Compound; Space group; System; Method; Theoretical VBM–CBM gap [eV]
Ge5Si; P-62m; (10-10) surface, 11.9 Å film, hydrogen-capped; HSE06; 1.45